Simulation summary

## C–Os pair (neutral atoms, isolated), lowest state identified, atoms colliding head-on, vs. initial relative kinetic energy
scalar-relativistic ωB97M-V results
remark: not checked against measurements
distance of closest approach (at 300 eV): 0.643 Å
distance of closest approach (at 1000 eV): 0.4426 Å
distance of closest approach (at 3000 eV): 0.2949 Å

## an isolated pair of neutral Na and Zr atoms, lowest electronic state found, head-on collision, by centre-of-mass energy
scalar-relativistic PBE0 results
remark: not checked against measurements
distance of closest approach (at 1000 eV): 0.4836 Å
distance of closest approach (at 3000 eV): 0.3155 Å

## Cd–Tl pair (neutral atoms, isolated), lowest state identified, atoms colliding head-on, vs. initial relative kinetic energy
scalar-relativistic MP2 results
remark: not checked against measurements; lacks spin-orbit coupling, which matters here
distance of closest approach (at 1 eV): 2.335 Å
distance of closest approach (at 3 eV): 2.107 Å
distance of closest approach (at 10 eV): 1.828 Å
distance of closest approach (at 30 eV): 1.569 Å
distance of closest approach (at 100 eV): 1.284 Å

## an isolated pair of neutral Zr and Re atoms, lowest electronic state found, head-on collision, by centre-of-mass energy
scalar-relativistic Hartree-Fock results
remark: not checked against measurements; lacks spin-orbit coupling, which matters here
distance of closest approach (at 3 eV): 1.930 Å
distance of closest approach (at 10 eV): 1.641 Å
distance of closest approach (at 30 eV): 1.410 Å
distance of closest approach (at 100 eV): 1.166 Å

## Be–Tc pair (neutral atoms, isolated), lowest state identified, atoms colliding head-on, vs. initial relative kinetic energy
scalar-relativistic Hartree-Fock results
remark: not checked against measurements
distance of closest approach (at 1000 eV): 0.3547 Å
distance of closest approach (at 3000 eV): 0.2135 Å

## an isolated pair of neutral H and In atoms, lowest electronic state found, head-on collision, by centre-of-mass energy
scalar-relativistic CCSD(T) results
remark: not checked against measurements
distance of closest approach (at 1 eV): 1.229 Å
distance of closest approach (at 3 eV): 1.143 Å
distance of closest approach (at 10 eV): 0.968 Å
distance of closest approach (at 30 eV): 0.752 Å
distance of closest approach (at 100 eV): 0.521 Å
distance of closest approach (at 300 eV): 0.3526 Å